Simulation summary

- hydrolytic cleavage of the Ge–F bond in Ge(OH)3-F in liquid water, microsolvated by 3 additional waters, in pure water, associative channel: ωB97M-V/SMD//B3LYP-D4 (remark: this method missed its lab check; the change with temperature is unreliable) activation free energy at 80 °C (largest rise from the reactants or any earlier minimum) 49.9 kJ mol⁻¹, log10 of the reaction rate per bond in 1/s from the Eyring equation for pure water at 80 °C 5.5, activation free energy at 160 °C (largest rise from the reactants or any earlier minimum) 64.0 kJ mol⁻¹, log10 of the reaction rate per bond in 1/s from the Eyring equation for pure water at 160 °C 5.2
- cubic tantalum (space group Im-3m), Zr_Ta: r2SCAN + defect scattering theory (remark: spin-orbit coupling would change it) residual resistivity per atomic percent in the dilute limit 1.03 μΩ cm per at.%
- CF3⁻ formation from gaseous Sb(CF3)Cl2 by electron-induced ion-pair dissociation, leaving SbCl2⁺: B2GP-PLYP-D3(BJ)//ωB97X-D3(BJ) (remark: not checked against measurements) Eth (thermochemical, 0 K) 8.82 eV
- OH/H-terminated Si(100)-(2×1) (one of each per dimer, all OH on the same side of the dimer row), reaction O-H* + AlMe3 → O-AlMe2* + CH4 (first ligand exchange), 1.18 nm² supercell: r2SCAN+rVV10 (remark: its k-points omit Γ, so the gap may be too wide) lowest unoccupied eigenvalue of the final-state slab (E_vac = 0, any gas-phase product removed) -3.73 eV
- non-crystalline AlOF, reaction AlCl3* → Al vacancy + AlCl3(g) at a top Al atom (originally bonded to 4 F and 2 O), on a reconstructed surface, cell area 1.39 nm²: rev-vdW-DF2//r2SCAN+rVV10 (remark: not checked against measurements; a state may be metastable; one site of one small amorphous model) ΔE_des of the etch product 3.89 eV
- gaseous BHI, name: hydridoiodoboron: ωB97M-V//ωB97X-D3(BJ) IE_ad 7.21 eV
- trigonal Al3Ni2 (space group P-3m1), Ru_Al, Al 1a site: r2SCAN + defect scattering theory (remark: not checked against measurements; it's magnetic in only some functionals) average residual resistivity per at.% over crystal directions, dilute limit 37.9 μΩ cm per at.%, dilute-limit defect resistivity per at.% for current along a 29.7 μΩ cm per at.%, c-axis residual resistivity per atomic percent in the dilute limit 54.3 μΩ cm per at.%
- α-AlF3 (11-20), reaction Al(acac)* + F* + Hacac(g) → Al(acac)2* + HF(g) at a top Al atom (originally bonded to 5 F), 1.39 nm² surface cell: RPBE//r2SCAN+rVV10 (remark: not checked against measurements; a state may be metastable) ΔE_uptake of the ligand 0.87 eV
- tetragonal AgPd5P (space group P4/mmm), cell and coordinates from the r²SCAN meta-GGA: r2SCAN + spin-orbit coupling average Fermi velocity 6.40 ×10⁵ m/s
- bare W(110) slab, reaction CH3S* → CH3* + S* at a full inhibitor layer of methanethiol (bound by MeSH → CH3S* + ½ H2; 8.1 per nm²), 1.48 nm² supercell: transition-state theory on rev-vdW-DF2//r2SCAN+rVV10 (remark: r2SCAN+rVV10 missed its lab check on layers' densities and losses; a higher saddle may lie on the way; other bonds change too; the products may lie far above their lowest places) log10 of the back-reaction rate constant in s⁻¹ at 250 °C 7.3
- F_O in amorphous In-Ga-Zn-O (In:Ga:Zn = 1:1:2), charge +1, as a fluoride ion, with F bonded to Zn at 2.07 Å, In at 2.09 Å, Zn at 2.48 Å: DFT-r2SCAN (remark: a learned potential made the glass) harmonic frequency of the defect's highest localized mode with the host clamped 397 cm-1, Bader charge of that F -0.79 e
- hexagonal indium phosphide (space group P63mc), prismatic SF lying in the (11-20) plane, fault vector 1/2[1-101], fault spacing 29 Å: HSE06 on r2SCAN geometries (remark: not checked against measurements; a shift away from the gap comes only from the repetition) calculated band-gap shrinkage 0.046 eV, valence band edge shift with respect to the perfect crystal 0.056 eV, E_CBM − E_CBM(perfect crystal) 0.010 eV
- magnesium oxide, Pd_Mg, using elemental reference phases for the atomic chemical potentials: DFT-HSE06 (remark: a hybrid suits this metal reservoir poorly; not checked against measurements) E_form at the VBM (q = -2) 15.88 eV
- gas-phase dissociative ionization e⁻ + SiH2(PMe3) → SiH(PMe3)⁺ + H + 2 e⁻: r2SCAN-D4//ωB97X-D3(BJ) (remark: not checked against measurements) Eth (thermochemical, 0 K) 9.56 eV
- free-standing graphene sheet with one Cl atom on it and a V6 pore (one missing hexagon) whose 6 edge atoms are replaced by N, in the landing configuration: r2SCAN+rVV10 guest–midplane distance 2.10 angstrom, QTAIM charge of Cl -0.22 e, magnetic moment in the PAW sphere of Cl 0.54 μB, distance from the guest Cl to the nearest N atom in the sheet 2.42 angstrom, largest shift in position of a sheet atom 0.09 angstrom, net spin moment 1 Bohr magnetons
- reaction PtCl2(CO)2(gas) + 3 SiH2Cl2(gas) ⟶ PtSi(solid) + 2 SiCl4(gas) + 2 CO(gas) + 3 H2(gas): RPBE//rev-vdW-DF2 (remark: this method missed its lab check, putting depositions too far uphill) ΔE_rxn (electronic) -1.28 eV, ΔG at 200 °C with each gas at 1 bar -2.89 eV, ΔG at 300 °C with each gas at 1 bar -3.18 eV, ΔG at 400 °C with each gas at 1 bar -3.47 eV
- Zr-doped rutile TiO2 (3 Zr replacing Ti in 8 formula units), one SQS realization, zero-stress geometry, s.g. Cm, axes in the parent rutile setting with a ≤ b: DFT-PBEsol (remark: the same calculation in PBEsol on the r2SCAN+rVV10 structure missed its lab check) ε∞ along a 6.07, optical dielectric constant along the b axis 6.03, c-axis electronic dielectric constant 7.18
- polar orthorhombic (Pca21) HfO2 with Sr on 6.25% of the cation sites and compensating vacancies on 3.12% of the O sites, with the dopants filling adjacent cation planes in turn, normal to the polar phase's b axis, stress-free, Hf30Sr2O62 cell, uniform polarization reversal with the polar and spacer layers swapping roles: r2SCAN+rVV10 (remark: not checked against measurements) switching barrier Eb 100.3 meV per formula unit, energy difference between the reversed and initial states at fixed dopant positions 47.5 meV per formula unit, spontaneous polarization Ps (half the switched charge along c) 44.1 μC/cm²
- dissociation of adsorbed BH2OC(CH3)(CHC(CH3)(O)) into adsorbed BHOC(CH3)(CHC(CH3)(O)) and an adsorbed H atom on the (0001) surface of Ru: rev-vdW-DF2 B-H bond length in the transition state (breaking bond) 1.91 angstrom, magnitude of the imaginary frequency at the transition state in the rigid-slab approximation 280 cm-1, net adsorbate charge at the transition state from Bader analysis -0.83 e
- Ga-doped 3C-SiC (F-43m) with 3.12% of the Si sites substituted (1.5×10²¹ cm⁻³), periodic dopants in charge state q = 0, undoped lattice parameters from r2SCAN, w/o SOC: TASK on r2SCAN geometries (remark: not checked against measurements) E_VBM − EF (pristine host, rigid bands, equal hole concentration) 0.166 eV, density of states at EF with the host bands unperturbed and EF shifted to give the same hole concentration 1.3e+22 per eV per cm³
- Ti2AlC (space group P63/mmc), interstitial H, another low site, H next to 3 Ti and 3 Al and 1 C, 2.07 Å from the nearest ideal Ti site: r2SCAN+rVV10 on rescaled r2SCAN geometries (remark: not checked against measurements) relative energy E_rel with respect to the site most favoured by r2SCAN (H with 1 Al and 3 Ti neighbours, no zero-point correction) 0.17 eV
- tBuNH2 adsorbed on a free monolayer of MoS2, molecular adsorption, coverage 0.72 nm⁻²: r2SCAN+rVV10 (remark: not checked against measurements) adsorption energy, defined as E(adsorbate/surface) − E(surface) − E(free adsorbate) -0.38 eV
- hexagonal gallium nitride (space group P63mc), Bi replacing N at the I2 fault, (0001) plane,, charge state 0: PBEsol on r2SCAN geometries (remark: not checked against measurements) segregation energy at the site closest to the fault plane (negative = bound) -0.100 eV
- InGaZnO4 (space group P2/m), Hf on In's site next to interstitial O, Ga and Zn ordered in rows, charge +1, C1 but nearly Cs symmetry: HSE06 at r2SCAN's lattice oxygen–oxygen bond distance in the defect centre 1.422 angstrom